Calculated properties

compound  space group  case  theory  remark  result
Tl2HfSe3  P21/m  Hf_i defect  r2SCAN+rVV10 with HSE06 band edges  further charges may be stable  unpaired electrons (charge +4) 0.00; unpaired electrons (charge +3) 1; unpaired electrons (charge +2) 0.00; unpaired electrons (charge +1) 1
Li2CN2  I4/mmm  interstitial N  r2SCAN with HSE06 band edges  -  unpaired electrons (charge +1) 0.00; unpaired electrons (charge 0) 1; unpaired electrons (charge -1) 0.00; unpaired electrons (charge -2) 1
stannite Cu2HgGeS4  -  Cu_Hg defect  r2SCAN with HSE06 band edges  -  unpaired electrons (charge 0) 1; unpaired electrons (charge -1) 0.00
Hg6Si2O7  C2/m  F_O defect, site 8j at 0.19 0.18 0.26  r2SCAN with HSE06 band edges  -  unpaired electrons (charge +1) 0.00; unpaired electrons (charge 0) 1; unpaired electrons (charge -1) 0.00
Ca2ZrTiSi2O10  P-1  N_O defect, site 2i at 0.39 0.24 0.57  r2SCAN with HSE06 band edges  -  unpaired electrons (charge +3) 0.00; unpaired electrons (charge +2) 1; unpaired electrons (charge +1) 0.00; unpaired electrons (charge -1) 0.00
MgCdTe2  P-4m2  Te_Cd defect  r2SCAN+rVV10 with HSE06 band edges  further charges may be stable  unpaired electrons (charge +2) 0.00; unpaired electrons (charge +1) 1; unpaired electrons (charge 0) 0.00; unpaired electrons (charge -2) 0.00
fibrous red P  P-1  S on P's site, site 2i at 0.29 0.37 0.33  r2SCAN+rVV10 with HSE06 band edges  -  unpaired electrons (charge +1) 0.00; unpaired electrons (charge 0) 1; unpaired electrons (charge -1) 0.00
Ta9VO25  I-4  interstitial Ta  r2SCAN with HSE06 band edges  further charges may be stable  unpaired electrons (charge +5) 0.00; unpaired electrons (charge +4) 1
Gd2S3-type Y2O3  -  Ca_Y defect, site 4c at 0.18 0.25 0.2  r2SCAN with HSE06 band edges  -  unpaired electrons (charge +1) 0.00; unpaired electrons (charge 0) 1; unpaired electrons (charge -1) 0.00
BaWO4  P21/c  H_i defect  r2SCAN with HSE06 band edges  -  unpaired electrons (charge +1) 0.00; unpaired electrons (charge 0) 1; unpaired electrons (charge -1) 0.00
BaAgAs  P63/mmc  v_As defect  r2SCAN+rVV10 with HSE06 band edges  -  unpaired electrons (charge +1) 0.00; unpaired electrons (charge 0) 1
Ba5Sb4  Cmce  O_Sb defect, site 8d at 0.2 0 0  r2SCAN+rVV10 with HSE06 band edges  -  unpaired electrons (charge +1) 0.00; unpaired electrons (charge 0) 1; unpaired electrons (charge -1) 0.00